First-principles data

crystal & space group & method & lowest optical phonon at the zone centre (negative if imaginary) [cm⁻¹] \\
\hline
hexagonal Hf6PtTe2 & P-62m, no. 189 & PET-OMat-S (machine-learned potential) & 48.36 \\
LiMgPdSn-type CrFeCoGe & - & SevenNet-0 (machine-learned potential) & 42.86 \\
MoPd2Au2 & P-3m1 & EAM (force field) & 35.24 \\
orthorhombic Rh3Co7 & Amm2, no. 38 & SevenNet-l3i5 (machine-learned potential) & 83.28 \\
tetragonal Ta4Mo & I4/m, no. 87 & DFT-PBEsol & 120.6 \\
CdZn4S2Te3 & Cm & PET-OMat-S (machine-learned potential) & 45.44 \\
tetragonal Sc5In4Ga & P4/mmm, no. 123 & SevenNet-0 (machine-learned potential) & 32.89 \\
rhombohedral NaHgF3 & R3c, no. 161 & PET-MAD-S 1.6 (machine-learned potential) & 75.12 \\